Calculated properties

Task: estimate the r2SCAN+rVV10 result for a single Ru adatom at a triangular-microfacet step edge (B step) on the (0001) face of Hf (remark: this method missed its lab check on barriers; the adatom is metastable, as it's lower once it enters or rearranges the surface; the program warned about an electronic state; the slab's magnetism may be an artefact).
Answer: step-edge exchange barrier for downward transport, referenced to the adatom at the upper edge 0.319 eV